DFT results

When Ta3Mo2WB6 in C2 is calculated with r2SCAN meta-GGA, the average distance d<sub>avg</sub> from Mo to the 7 nearest atoms is 2.388 Å and the average distance d<sub>avg</sub> from W to the 7 nearest atoms is 2.384 Å.